Formula & Space group & System & Theory & Remark & Result \\
\hline
W & Pm-3n & P trapped at a vacancy, the lowest of the inequivalent W sites, P next to 10 W, including the vacancy's formation, P taken from P2 gas & RPBE on rescaled r2SCAN geometries & not checked against measurements & heat of solution without zero-point correction 0.28 eV; solution energy with zero-point vibrational energy (ZPVE) evaluated at the r2SCAN level 0.30 eV \\
amorphous In-Ga-Zn oxide (In:Ga:Zn = 3:2:1) & - & Ga atom (bonded to 4 O; 3.16 Å from the defect) at an O vacancy with one H 2.9 Å away (charge -1; as H on metal; the missing O was bonded to 1 In, 1 Ga and 2 Zn; the metals nearest to the vacant site are Ga at 1.7 Å, In at 1.9 Å, Zn at 2.2 Å, Zn at 2.3 Å and In at 3.6 Å) & r2SCAN & such values missed their lab check; a learned potential made the glass; it may ionize in a larger cell; metals trap two of the electrons, and in HSE06 such forms are almost never as stable as charge +1 & C_Q (e²qQ/h) of ⁷¹Ga 8.3 MHz; EFG tensor asymmetry 0.61 \\
IrCl3 adsorbed on Ir(111) precovered with 7.8 CO per nm² & - & 1.03 nm² cell & r2SCAN+rVV10//rev-vdW-DF2 & the same calculation in rev-vdW-DF2 missed its lab check on clean surfaces; the layer rearranges into a higher form than its reference, and a lower one may exist; it may split as it lands & adsorption energy relative to that on the clean surface (positive = destabilized) 1.19 eV \\
gaseous SiCl3(OMe) & - & name: trichloro(methoxy)silane & binary-encounter-Bethe (BEB) theory on G0W0 levels//ωB97X-D3(BJ) & not checked against measurements & total electron impact ionisation cross-section at 12 eV 0.0221 Å²; total electron impact ionisation cross-section at 15 eV 1.60 Å²; total electron impact ionisation cross-section at 20 eV 5.47 Å²; total electron impact ionisation cross-section at 30 eV 11.1 Å²; total electron impact ionisation cross-section at 50 eV 15.8 Å²; total electron impact ionisation cross-section at 70 eV 16.8 Å² \\